At the DFT-r2SCAN level, the In-Li pair (In_Ga–Li_i) in α-gallium nitride (charge +1) (remark: such values missed their lab check, which had only other elements) shows an initial-state Ga 2p core-level binding energy shift relative to the pristine crystal, averaged over 2 atoms at 2.0 Å from the defect center (lower value of 2 inequivalent site types at that distance) of 0.58 eV, an initial-state chemical shift of the gallium 2p binding energy, referenced to the perfect lattice, for the atom with the higher value of 2 distinct kinds lying 2.0 Å from the centre of the defect of 0.67 eV, an initial-state ΔEB(Ga 2p), defective minus perfect crystal, for a single atom 3.8 Å from the defect centre (lower signed value of 2 site types there) of 0.61 eV and an initial-state Ga 2p core-level binding energy shift relative to the pristine crystal, averaged over 2 atoms at 3.8 Å from the defect center (higher value of 2 inequivalent site types at that distance) of 0.69 eV.